Calculated properties

When Bi2STe2 in P2_1/m is calculated with HSE06 + SOC, the electrical conductivity divided by relaxation time (undoped, third-best conducting axis, 300 K) is 0.048 ×10¹⁸ per Ω m s, the electrical conductivity divided by relaxation time (undoped, third-best conducting axis, 600 K) is 0.64 ×10¹⁸ per Ω m s and the electrical conductivity divided by relaxation time (undoped, third-best conducting axis, 900 K) is 1.7 ×10¹⁸ per Ω m s.
We ran r²SCAN on MgMoO6Ti in P4_2nm and found that its Kurtz–Perry effective second-harmonic generation coefficient dKP is 7.23 pm/V, its d_max for E(2ω) ∥ E(ω) is 11.4 pm/V and its Miller's delta is 0.041 pm/V.
We ran r²SCAN on Hf2N2O in I4/mmm (at T = 600 K) and found that its κL along a is 14 W/(m·K), its lattice thermal conductivity κl in the b direction is 14 W/(m·K) and its c-axis phonon thermal conductivity kph is 8.4 W/(m·K).
We ran r²SCAN on Ca2Cu2HfS5 in C2/m and found that its calculated VBM–CBM gap is 0.4 eV.